Calculated properties

Within PET-OMAD-S (machine-learned potential), hcp magnesium in P6₃/mmc is found to have a lowest optical phonon at the zone centre (negative if imaginary) of 127.1 cm⁻¹.
Within DFT (PBE), δ′-NbN in P63/mmc (+0.5% biaxial strain in the (0001) plane) is found to have a lowest optical phonon at the zone centre (negative if imaginary) of 159.4 cm⁻¹.
Within PBE+D3(BJ), 2H-tungsten diselenide (+2% (0001) biaxial strain) is found to have a lowest optical phonon at the zone centre (negative if imaginary) of 24.68 cm⁻¹ and a mean electronic relative permittivity of 13.28.
Within DFT (PBEsol), GaCu₂AlO₄ in P-3m1 is found to have a lowest optical phonon at the zone centre (negative if imaginary) of 60.93 cm⁻¹, a mean electronic relative permittivity of 5.787, a long-wavelength refractive index (mean over directions) of 2.406 and a birefringence (extraordinary less ordinary index) of -0.320.
SiGe in R3m (+0.5% (0001) biaxial strain) was studied in DFT (PBEsol), where its lowest optical phonon at the zone centre (negative if imaginary) equals 83.44 cm⁻¹.
Within PET-OMat-S (machine-learned potential), SnPbCs₂I₆ in P4/mmm is found to have a lowest optical phonon at the zone centre (negative if imaginary) of -36.27 cm⁻¹.
matlockite (PbFCl) in P4/nmm was studied in DFT (r2SCAN), where its lowest optical phonon at the zone centre (negative if imaginary) equals 45.46 cm⁻¹.
In2AlAs2Sb in P3m1 was studied in PET-MAD-S 1.6 (machine-learned potential), where its lowest optical phonon at the zone centre (negative if imaginary) equals 36.09 cm⁻¹.
rock-salt zirconium nitride (+2% (001) biaxial strain) was studied in PET-MAD-S 1.6 (machine-learned potential), where its lowest optical phonon at the zone centre (negative if imaginary) equals 423.8 cm⁻¹.
Within DFT (PBE), PbSbAsO₆ in P312 (+2% biaxial strain in (0001), no Poisson relaxation) is found to have a lowest optical phonon at the zone centre (negative if imaginary) of 63.28 cm⁻¹, a mean electronic relative permittivity of 4.651, a long-wavelength refractive index (mean over directions) of 2.156 and a birefringence (extraordinary less ordinary index) of -0.071.
InSc₂YP₄ in I4/mmm was studied in DFT (PBEsol), where its lowest optical phonon at the zone centre (negative if imaginary) equals 16.62 cm⁻¹.
Within rVV10, orthorhombic tin selenide in Pnma is found to have a lowest optical phonon at the zone centre (negative if imaginary) of 23.70 cm⁻¹.
Within MACE-MPA-0 (machine-learned potential), LiPb in Fd-3m is found to have a lowest optical phonon at the zone centre (negative if imaginary) of 74.51 cm⁻¹.
LaCsCl₄ in R-3m (pressurized to 3 GPa) was studied in SevenNet-0 (machine-learned potential), where its lowest optical phonon at the zone centre (negative if imaginary) equals 47.69 cm⁻¹.
Within PET-OMat-S (machine-learned potential), zinc-blende manganese mononitride (+1% (110) biaxial strain) is found to have a lowest optical phonon at the zone centre (negative if imaginary) of 546.1 cm⁻¹.
Al₄As₃P in P-43m was studied in GFN1-xTB (tight binding), where its lowest optical phonon at the zone centre (negative if imaginary) equals 66.26 cm⁻¹.